1. α-SiO2(0001) (quartz) with 9.7 geminal Si–OH groups per nm², Al atom (in C6H20AlN3; bonded to 3 N, and to O of the surface) of reacted Al(NMe2)3 (turned into C6H20AlN3 (with H2 from the slab, on O)), at a coverage of 0.70/nm²: PBEsol ΔSCF on r²SCAN+rVV10 geometries (remark: its lab check passed, but had no case like this; its calibration, in a metal, may not carry over; other products may be lower) Al 2p3/2 binding energy (referenced to the vacuum level of the adsorbate-free surface, calibrated to one measured line) 80.00 eV